{"formula": "Cl occupying the oxygen site in amorphous 1:3:6 In-Ga-Zn oxide", "xc": "DD-PBE0", "remark": "a learned potential made the glass; not checked against measurements; a lower hop is often missed; one hop doesn't show how mobile it is; the sites that gave a value needn't be typical", "site-to-site σ of the lowest single-hop barrier, Cl moving in charge state +1 [eV]": 0.92}
{"formula": "quartz (SiO2)", "sg": "P3_221, trigonal", "case": "S-for-O substitution adjacent to a F-for-O substitution, spin magnetic moments of 1 and 0 μB in charge states 0 and -1, respectively, metastable in charge state 0", "xc": "hybrid DFT (HSE06)", "remark": "it has rearranged away from the named sites; one charge is never the lowest (negative U); such values missed their lab check", "Franck–Condon relaxation energy in charge state 0 after a vertical transition from charge state -1 [eV]": 1.81, "Franck–Condon relaxation energy in charge state -1 after a vertical transition from charge state 0 [eV]": 3.31}
{"formula": "2H-WS2", "sg": "P63/mmc", "case": "N on S's site next to N on S's site, 2H polytype, at the measured lattice, charge 0, Cs symmetry, local vibrational mode: the highest of 8, shared by the defect's N and N", "xc": "DFT (r2SCAN)", "change in harmonic vibrational wavenumber upon ¹⁵N labeling of both ¹⁴N atoms in the defect [cm^-1]": -19.5}
{"formula": "Co(EtCp)2 adsorbed on Si-terminated CoSi2(111) precovered with 6.1 Co per nm²", "case": "1.49 nm² cell", "xc": "RPBE//rev-vdW-DF2", "remark": "the same calculation in rev-vdW-DF2 missed its lab check on clean surfaces; includes a transfer of charge that depends on the cell, and is probably overstated; it binds differently on the clean surface", "adsorption energy relative to that on the clean surface (positive = destabilized) [eV]": 0.42}
{"formula": "bilayer of α-In2Se3-type In2S3 (fourfold side up) on α-In2Se3-type In2S3 (fourfold side down) midway between AbBcA BaCcB and AbBcA CbAaC stacking", "case": "out-of-plane pressure of 2 GPa, stacking labeled bottom to top, anions in uppercase", "xc": "rev-vdW-DF2", "remark": "not checked against measurements; a layer's own planes slip at some shifts, so it may keep its form only by symmetry", "energy (enthalpy) relative to AbBcA BaCcB stacking [meV per unit cell]": 44.73, "van der Waals gap (distance between facing atomic planes) [Å]": 2.749}
{"formula": "gaseous GeMeBr3", "case": "name: tribromo(methyl)germane", "xc": "binary-encounter-Bethe (BEB) theory on Hartree-Fock orbitals with an ωB97M-V threshold", "remark": "this method missed its lab check", "peak value of the total electron ionisation cross-section Q_ion [Å²]": 17.1}
{"formula": "attack of HF(aq) that breaks the Si–N bond of Si(OH)3-NHSi(NH2)3 (a cluster representing silicon nitride)", "case": "3 additional explicit H₂O, etchant at 1 mol L⁻¹, associative reaction path", "xc": "r²SCAN-D4/SMD//B3LYP-D4", "remark": "this method missed its lab check; ωB97M-V's Si-N barriers are far below those from measured etch rates", "Gibbs energy of activation at 25 °C taken as the largest increase from the reactants or any preceding minimum [kJ/mol]": 48.4, "log10 of the Eyring rate constant per bond (s⁻¹) at 25 °C and 1 M etchant": 4.3}
{"formula": "the reaction Al(N(CH3)2)2* + CuCl* → Al(N(CH3)2)2Cl* + Cu* on Al/Cu-terminated η2-CuAl(001) (axes b < c < a)", "xc": "rev-vdW-DF2", "remark": "this method puts whole depositions too far uphill", "reaction energy relative to isolated adsorbed species, without coadsorbate interactions [eV]": 0.05}
{"formula": "C", "sg": "Fd-3m", "case": "B on C's site next to Be on C's site, in its lowest form at each charge", "xc": "hybrid DFT (HSE06)", "lowest eigenvalue of the elastic dipole tensor in charge state 0 (positive for lattice expansion) [eV]": 7.8, "intermediate principal elastic dipole component, charge 0 (sign convention: positive = expansive) [eV]": 18.8, "highest principal component of the elastic dipole tensor, P_max (charge state 0, positive for expansion of the host) [eV]": 26.8}
{"formula": "the reaction SiCl4* → SiCl3* + Cl* on Si-terminated TaSi2(10-12) precovered with 6.5 Br per nm²", "case": "1.53 nm² cell", "xc": "RPBE//rev-vdW-DF2", "remark": "the barrier may be too high, as the path starts above the reactants' lowest state; the layer rearranges into a higher form than its reference, and a lower one may exist; DFT didn't follow the whole path", "E_TS relative to the gas-phase reactant [eV]": 3.57, "transition-state energy relative to that on the clean surface, both referenced to the gas phase [eV]": 2.57}
{"formula": "Ge", "sg": "Fd-3m", "case": "ordered alloy with Al on 1 of 16 Ge sites, neutral Ge15Al cell of symmetry F-43m, in tension along [111], other stresses relaxed", "xc": "DFT (r2SCAN)", "remark": "not checked against measurements; earlier instabilities weren't tested", "ideal tensile strength (ITS, first local maximum in true stress) [GPa]": 15.0, "ε_eng at peak tensile stress [%]": 18.6, "relative change in ideal tensile strength (ITS) compared with the undoped material [%]": 2.8}
{"formula": "Si(110)–SiO2 interface", "case": "Si atom (bonded to 3 Si at 2.34 to 2.38 Å and 1 Sb at 2.62 Å; bonded to the added Sb; 1.0 Å into the Si from the interface) at a Si dangling bond (backed by two O and one Si) with Sb in place of the Si (charge 0; 1.7 Å into the amorphous SiO2 from the interface) in a stack", "xc": "r²SCAN ΔSCF on HSE06 geometries", "remark": "atoms' shifts narrowly missed their lab check; one small model of the interface; the frozen core made Si's shifts 12% too large in test molecules", "Si 2p chemical shift relative to the same atom in the absence of the defect [eV]": -0.02}
{"formula": "gas-phase formation of Hf(NH2)4 and CH3OH from Hf(CH3O)(NH2)3 and NH3 by protonolysis", "xc": "PW6B95-D3(BJ)//ωB97X-D3(BJ)", "remark": "the same calculation in ωB97M-V missed its lab check on transition metals' reaction enthalpies", "reaction enthalpy ΔH_r (298 K) [kJ/mol]": 79.4}
{"formula": "bare β-Si3N4(0001)", "case": "surface Si atom (bonded to 3 N, and to O of the adsorbate; 0.2 Å below the adsorbate-free surface's top heavy atom) beside reacted AlMe2(OiPr) (split into Al (on N), 2 × CH3 (on Si) and C3H7O (on Si)), coverage 0.67 per nm²", "xc": "r²SCAN+rVV10", "remark": "the surface is metastable, as it has a lower form; other products may be lower", "minimum bond distance r_min(Si–N) [Å]": 1.71, "longest Si–N bond [Å]": 1.77, "r(Si_surf–O_ads) [Å]": 1.62}
{"formula": "Pd2In", "sg": "Pnma, orthorhombic", "xc": "DFT (r2SCAN)", "remark": "not checked against measurements", "ballistic conductance per unit area across the (111) plane [×10¹⁵ S/m²]": 0.593, "orientation-averaged ballistic conductance per unit area [×10¹⁵ S/m²]": 0.585}
{"formula": "amorphous In-Zn oxide (In:Zn = 2:1)", "case": "Zn atom (bonded to 4 O; 3.60 Å from the defect) at an O vacancy with one H 3.7 Å away (charge -1; as H on metal; the missing O was bonded to 1 In and 2 Zn; the metals nearest to the vacant site are Zn at 1.7 Å, In at 1.8 Å, Zn at 1.8 Å, Zn at 3.0 Å and In at 3.4 Å)", "xc": "DFT (r2SCAN)", "remark": "not checked against measurements; a learned potential made the glass; it may ionize in a larger cell; metals trap two of the electrons, and in HSE06 such forms are almost never as stable as charge +1; without the cell's charged background, about 0.2 eV higher per unit of positive charge; with the core hole its sign may differ", "initial-state Zn 1s core-level shift (CLS) from the mean Zn binding energy in the defect-free film [eV]": 0.30, "Zn 1s binding energy shift in the initial-state approximation, relative to the same atom without the defect [eV]": -0.24}
{"formula": "InGaZnO4 (amorphous, low density, 5.24 g/cm³)", "case": "In atom (bonded to 5 O; to 6 O without the defect; 2.06 Å from the defect) at an O vacancy with one H 2.5 Å away (charge -1; as H on metal; the missing O was bonded to 2 In and 2 Zn; the metals nearest to the vacant site are In at 1.7 Å, Zn at 1.8 Å, In at 2.1 Å, Zn at 2.3 Å and Ga at 3.4 Å)", "xc": "DFT (r2SCAN)", "remark": "not checked against measurements; a learned potential made the glass; it may ionize in a larger cell; metals trap two of the electrons, and in HSE06 such forms are almost never as stable as charge +1; without the cell's charged background, about 0.2 eV higher per unit of positive charge; with the core hole its sign may differ", "initial-state In 1s core-level shift (CLS) from the mean In binding energy in the defect-free film [eV]": -0.23, "In 1s binding energy shift in the initial-state approximation, relative to the same atom without the defect [eV]": 0.34}
{"formula": "Zn4SeS3", "sg": "P-43m, cubic", "case": "Gd-for-Zn substitution, ordered structure, atoms exchanged with the bulk elements", "xc": "hybrid DFT (HSE06)", "remark": "the guest's 4f shell is frozen; not checked against measurements", "formation energy for E_F in the middle of the band gap [eV]": -1.63, "favored charge state for the Fermi level at the gap center [e]": 1, "defect formation energy of the +1 charge state for E_F at the valence band edge [eV]": -3.15}
{"formula": "cubic Y2O3", "sg": "Ia-3", "case": "Ca on Y's site next to N on O's site, charge -1, spin 1/2, on the Y site with 6 O at a mean 2.28 Å, about C1 symmetry, nucleus: Ca with 5 O at 2.29 to 2.41 Å and 1 N at 2.51 Å, part of the defect, 2.51 Å from the atom with the most spin", "xc": "hybrid DFT (HSE06)", "quadrupole coupling constant e²qQ/h of ⁴³Ca [MHz]": 2.08, "quadrupolar asymmetry parameter η_Q": 0.53, "∫(ρ↑ − ρ↓) dV over the atom's Voronoi cell [electrons]": 0.033, "s-projected spin magnetization within the atom's PAW sphere [electrons]": 0.004, "N_p↑ − N_p↓ in the atom's PAW sphere [electrons]": 0.005, "d-projected spin magnetization within the atom's PAW sphere [electrons]": 0.014}
{"formula": "OsAl", "sg": "Pm-3m, cubic", "case": "isolated 0.21 nm thick (110) slab, 1-atom-thick layer", "xc": "RPBE on rescaled r²SCAN geometries", "remark": "this method missed its lab check on elements' work functions; the relaxation wasn't fully converged", "work function [eV]": 4.75}
{"formula": "solid Mg(C2H12B2N)2(thf) (C2H12B2N has SMILES [BH3-][N+]([BH3-])(C)C)", "case": "molecular crystal, s.g. Cc, 2 formula units per primitive cell", "xc": "rev-vdW-DF2", "remark": "this method missed its lab check on differences between like compounds", "ZPE correction to the sublimation energy [kJ/mol]": -2.9}
{"formula": "reaction of Si(OH)2F-NHSiH3 (cluster model of silicon nitride) with HO2⁻ in water that cleaves the Si-N bond of the cluster while leaving the O-O bond of HO2⁻ intact", "case": "3 additional explicit H₂O, etchant at 1 mol L⁻¹, associative reaction path", "xc": "r²SCAN-D4/SMD//B3LYP-D4", "remark": "this method missed its lab check; ωB97M-V's Si-N barriers are far below those from measured etch rates", "Gibbs energy of activation at 25 °C taken as the largest increase from the reactants or any preceding minimum [kJ/mol]": 33.1, "log10 of the Eyring rate constant per bond (s⁻¹) at 25 °C and 1 M etchant": 7.0}
{"formula": "bare Pt(111)", "case": "reaction Ni(CO)4 → Ni(CO)3* + CO* (dissociative adsorption), 1.07 nm² cell", "xc": "r²SCAN+rVV10", "remark": "its electronic state is in doubt", "ZPE correction to the activation barrier, relative to the adsorbed state [eV]": 0.00, "ΔE_ZPE of the TS with respect to the separated reactants [eV]": 0.01, "zero-point vibrational contribution to ΔE_ads in the pre-reaction state [eV]": 0.01, "zero-point vibrational contribution to the energy of reaction, with the separated reactants as the zero of energy and the product as the final state [eV]": 0.02}
{"formula": "ferroelectric orthorhombic ZrO2 (space group Pca21) with 3.12% of the anion sites occupied by N and 3.12% by F", "case": "zero stress, Zr32O60N2F2 supercell, homogeneous switching via Pbcm with O atoms crossing the cation planes", "xc": "DFT (r2SCAN)", "remark": "not checked against measurements", "energy barrier for polarization reversal [meV per formula unit]": 142.5, "energy of the switched state relative to the initial state, with the dopant sites unchanged [meV per formula unit]": 8.8, "ferroelectric polarization P_s along c, half of the total reversal 2P_s [μC/cm2]": 66.0}
{"formula": "the reactant complex of the gas-phase protolysis Hf(CH3O)I3 + CH3OH → Hf(CH3O)2I2 + HI", "case": "singlet", "xc": "ωB97X-D3(BJ)", "separation of the hydrogen and iodine atoms between which the reaction forms a bond [Å]": 2.81, "Mayer bond order of the H–I bond formed in the reaction": 0.03}
{"formula": "a-InGaZnO (In:Ga:Zn = 4:1:1)", "case": "In atom (bonded to 4 O; to 5 O without the defect; 2.02 Å from the defect) at an O vacancy (charge 0; the missing O was bonded to 4 In; nearest metals In at 1.6 Å, In at 1.9 Å, In at 2.0 Å, In at 2.7 Å and In at 3.6 Å)", "xc": "DFT (r2SCAN)", "remark": "such values missed their lab check, which had only other elements; a learned potential made the glass", "¹¹⁵In C_Q [MHz]": 165, "η_Q": 0.45}
{"formula": "Si", "case": "Ni interstitial adjacent to As at a substitutional site, spin magnetic moments of 0 and 1 μB in charge states +1 and 0, respectively", "xc": "DFT (r2SCAN)", "remark": "the pair isn't bound at some charges; depends on the cell's size; this method missed its lab check", "(0/+) thermodynamic transition level above the valence band edge [eV]": 0.74, "donor ionization energy (0/+) [eV]": 0.04}
{"formula": "SiH2Cl2* → SiHCl2* + H* on O-precovered, Si-terminated tetragonal WSi2(112) (14.5 O/nm²)", "case": "slab area 1.24 × 10⁻¹⁴ cm² per cell", "xc": "harmonic transition-state theory on rev-vdW-DF2", "remark": "this method missed its lab check on clean surfaces' barriers; the surface itself rearranges; it may split as it lands; the layer has a lower arrangement that the search missed; the barrier may be too high, as the path starts above the reactants' lowest state; the layer rearranges into a higher form than its reference, and a lower one may exist; may include a further rebuilding of the surface", "log10 k_f(200 °C) in s⁻¹": -14.2, "log10 k_f(300 °C) in s⁻¹": -9.5, "log10 k_f(400 °C) in s⁻¹": -6.3}
{"formula": "one Re atom on free-standing monolayer 1H-MoSe2 with two neighbouring empty Se columns", "case": "where it lands", "xc": "r²SCAN+rVV10", "net atomic charge of Re from Bader analysis [e]": 0.14, "Re magnetic moment (Hirshfeld) [μ_B]": 0.70, "total magnetisation [μ_B]": 1, "shortest Re–Mo distance d_min [Å]": 2.40, "shortest Re–Se distance d_min [Å]": 2.57}
{"formula": "gas-phase dissociative electron attachment e⁻ + Co(MeCp)(C4H6) → Co(C4H6) + MeCp⁻", "case": "ligand: butadiene", "xc": "B2GP-PLYP-D3(BJ)//ωB97X-D3(BJ)", "remark": "not checked against measurements; the double hybrid and the other functionals disagree; a ground state's spin is unsure", "reaction threshold energy from thermochemistry at 0 K [eV]": 3.81}
{"formula": "B1 MgO with 4 substitutional Be on the Mg sublattice per 16-formula-unit supercell", "case": "one quasi-random cell, (001) film clamped to the lattice of NbN, space group P1, pseudocubic axes a ≤ b, single domain at 0 K and fixed strain", "xc": "DFT (PBEsol)", "remark": "the same calculation in r2SCAN+rVV10 missed its lab check; the rock-salt cell is far from its ideal form; the film keeps a shear from its dopants' order; r2SCAN+rVV10 misses the rise in permittivity seen in real (Be,Mg)O films", "out-of-plane static dielectric constant": 8.39, "ε_a(0)": 9.45, "static dielectric constant along c": 8.38}
{"formula": "gallium zinc oxide (amorphous, 2 Ga per 1 Zn)", "case": "O atom (bonded to 2 Ga and 2 Zn at 1.96 to 2.09 Å), pristine, quenched model 4", "xc": "LAK on r²SCAN geometries", "remark": "such values missed their lab check; a learned potential made the glass", "C_Q(¹⁷O) [MHz]": 1.85}